Simulation summary

Crystal; Symmetry; System; Theory; Remark; Result
RhBO₃; R-3c; Pt incorporated on the Rh sublattice, on 1 of 8 sublattice sites; AM05; -; "cell spin magnetic moment 0.925 Bohr magnetons; maximum atom-resolved spin moment 0.359 Bohr magnetons"
Ta₂RuPdSn₂; I-42d; -; MACE-MPA-0 (machine-learned potential); -; formation energy per atom -0.14 eV per atom
Hf₄Ir₃Cu; Pmm2; neutral Ir vacancy defect (site 1 of 3), 32 atoms per supercell, pure elements as reference; r2SCAN; -; formation energy E_f 2.81 eV
Fe4CoPt3; I4/mmm; -; PET-OMat-S (machine-learned potential); -; lowest optical-branch frequency at the BZ center (negative for an imaginary mode) 79.26 cm⁻¹
BaAg₂Bi₂; Cmme; In incorporated on the Bi sublattice (5-fold site), on 1 of 12 sublattice sites; r2SCAN; -; ΔE_sub 0.48 eV
AtBr₂Cl; Cmc2₁; -; optB88-vdW; doubtful; me* 0.61 m_e
Pb3Sn3SeTe5; P2/m; Bi substituting for Pb (next to 6 Te), 1 in 6; LDA; -; ΔE_sub 0.94 eV
Mg₂Y₂Cu; C2/c; neutral Y vacancy defect, calculated in a cell of 30 atoms; SG4; -; density of states within about 0.4 eV of the Fermi energy 0.876 states/eV per atom
Ta5WC6; C2/m; neutral Ta vacancy (site 3 of 3), 36-atom cell; PBEsol; -; density of states within about 0.4 eV of the Fermi energy 0.283 states/eV per atom
CsMg₄Bi₃; P4/mmm; -; optPBE-vdW; -; "computed widest gap in the density of states around EF 0.729 eV; computed energy of the lowest unoccupied state relative to the highest occupied state 0.729 eV"
Sr4PbS5; I4/mmm; Sb substituting for S (next to 6 Sr), 1 in 25; PBEsol; -; ΔE_sub 4.17 eV
Sc₂Pd₂Sn; R-3m; -; PBEsol; -; formation energy per atom -0.87 eV per atom